Computed values

O2 on clean Os(0001) by the mean of r2SCAN and BEEF-vdW => activation barrier for dissociation of O2 0.00 eV, dissociative adsorption energy of O2 -4.89 eV, surface work function φ prior to O2 adsorption 5.47 eV
O2 on Rh_ML/Ir(111) (θ_O = 3/8 ML, O away from the pair) by PET-MAD (a learned potential) => activation barrier for dissociation of O2 0.00 eV, dissociative adsorption energy of O2 -4.42 eV
O2 on Pt(111), bare by r2SCAN (VASP) => activation barrier for dissociation of O2 0.00 eV, dissociative adsorption energy of O2 -2.33 eV, surface work function φ prior to O2 adsorption 5.79 eV
O2 interacting with the Be(0001) slab carrying 1/4 ML of chemisorbed oxygen by HSE06 (VASP) => activation barrier for dissociation of O2 0.19 eV, dissociative adsorption energy of O2 -9.18 eV, surface work function φ prior to O2 adsorption 5.68 eV
O2 on Re(0001) at -4.5% strain, with oxygen at 3/4 ML by BEEF-vdW (Quantum ESPRESSO) => activation barrier for dissociation of O2 0.49 eV, dissociative adsorption energy of O2 -5.69 eV
O2 interacting with the Co(0001) slab carrying 1/4 ML of chemisorbed oxygen by BEEF-vdW (VASP) => activation barrier for dissociation of O2 0.00 eV, dissociative adsorption energy of O2 -2.90 eV, surface work function φ prior to O2 adsorption 5.80 eV
O2 on a one-atom-thick Re overlayer on Os(0001) (strained by -4.8%, O adatoms at 3/4 ML) by PET-MAD (a learned potential) => activation barrier for dissociation of O2 0.00 eV, dissociative adsorption energy of O2 -6.62 eV